First-principles data

| Crystal | Case | Theory | Remark | Result |
|---|---|---|---|---|
| perovskite-type BaTiO$_3$ in which carbon replaces 1 of the titanium atoms in 8 formula units | R3m symmetry, under stress-free conditions | r2SCAN+rVV10 | not checked against measurements; functionals give different forms of the perovskite cell | effective coordination number of Ti 4.7; maximum Ti displacement from the ideal position 0.28 angstrom; mean C–X distance (X = bonded atom) 1.291 angstrom; length of the shortest bond to any carbon atom 1.291 angstrom; effective coordination number of C 3; maximum C displacement from the ideal position 1.09 angstrom |
| rutile-phase TiO$_2$ in which, per 16 formula units, V occupies 4 of the Ti sites and 1 Ti site is left empty | relaxed to zero stress, lowest-energy configuration sampled, SG C2 | r2SCAN+rVV10 | not checked against measurements | effective coordination number of Ti 5.9; maximum Ti displacement from the ideal position 0.17 angstrom; maximum O displacement from the ideal position 0.19 angstrom |
| monoclinic (P21/c) Hf0.75Zr0.25O2 with Ti on 3.12% of the cation sites | stress-free, one quasi-random Hf23Zr8TiO64 cell | r2SCAN+rVV10 | - | effective coordination number of Ti 5.9; average length of bonds to Ti 2.018 angstrom; effective coordination number of Hf 6.7; average length of bonds to Hf 2.126 angstrom; effective coordination number of Zr 6.7; average length of bonds to Zr 2.137 angstrom |
| polar orthorhombic (Pca2_1) Hf$_{0.5}$Zr$_{0.5}$O$_2$, Al on 6.25% of cation sites, Ti on 3.12% of cation sites, compensating O vacancies on 1.56% of O sites | zero pressure, one Zr$_{15}$Hf$_{14}$Al$_2$TiO$_{63}$ SQS | r2SCAN+rVV10 | - | effective coordination number of Ti 5.5; average length of bonds to Ti 1.949 angstrom; effective coordination number of O 3.2; average length of bonds to O 2.106 angstrom |